Simulation summary

- ilmenite-type ZnTiO3 [R-3], (0001) surface, slab: large: r2SCAN adsorption energy of NH3 by the try's functional -1.07 eV